1. amorphous Ti57Si29Ta14 oxide: r2SCAN with HSE06's shift (remark: a learned potential made the glass) calculated Tauc gap 4.333 eV, refractive index at 633 nm 2.023
2. a-Si–Sr–B–O (21.7 at.% Si, 8.6 at.% Sr, 7.1 at.% B and 62.6 at.% O): r2SCAN with HSE06's shift (remark: a learned potential made the glass) calculated Tauc gap 6.586 eV, refractive index at 633 nm 1.548
3. amorphous Sb31Te69: r2SCAN with HSE06's shift (remark: a learned potential made the glass; this method failed a lab check: Tauc gap, between like materials) calculated Tauc gap 0.604 eV
4. a-SiTeSe (atomic ratio Si:Te:Se = 17:56:27): r2SCAN with HSE06's shift (remark: a learned potential made the glass; this method failed a lab check: Tauc gap, between like materials) calculated Tauc gap 0.885 eV
5. a-Hf–Ti–Ta–O (26.4 at.% Hf, 4.3 at.% Ti, 2.3 at.% Ta and 67.1 at.% O): r2SCAN with HSE06's shift (remark: a learned potential made the glass) calculated Tauc gap 4.228 eV, refractive index at 633 nm 2.141
6. a-GePTe (atomic ratio Ge:P:Te = 6:11:83): r2SCAN with HSE06's shift (remark: a learned potential made the glass; this method failed a lab check: Tauc gap, between like materials) calculated Tauc gap 0.470 eV
7. a-Ta–Al–Hf–O (19.8 at.% Ta, 5.9 at.% Al, 5.3 at.% Hf and 69 at.% O): r2SCAN with HSE06's shift (remark: a learned potential made the glass) calculated Tauc gap 4.810 eV, refractive index at 633 nm 2.022
8. a-Si–Mg–B–Al–O–N (25 at.% Si, 7.4 at.% Mg, 4.9 at.% B, 3.7 at.% Al, 36.6 at.% O and 22.4 at.% N): r2SCAN with HSE06's shift (remark: a learned potential made the glass) calculated Tauc gap 5.246 eV, refractive index at 633 nm 1.721
9. a-Hf–Si–La–O (22.6 at.% Hf, 8.4 at.% Si, 2.7 at.% La and 66.2 at.% O): r2SCAN with HSE06's shift (remark: a learned potential made the glass) calculated Tauc gap 5.829 eV, refractive index at 633 nm 1.941
10. a-SbPTe (atomic ratio Sb:P:Te = 30:8:62): r2SCAN with HSE06's shift (remark: a learned potential made the glass; this method failed a lab check: Tauc gap, between like materials) calculated Tauc gap 0.464 eV
11. amorphous Hf49Sc24Ta19Mg8 oxide: r2SCAN with HSE06's shift (remark: a learned potential made the glass) calculated Tauc gap 5.068 eV, refractive index at 633 nm 2.080
12. a-Si–Al–O (21.1 at.% Si, 14.7 at.% Al and 64.2 at.% O): r2SCAN with HSE06's shift (remark: a learned potential made the glass) calculated Tauc gap 6.467 eV, refractive index at 633 nm 1.504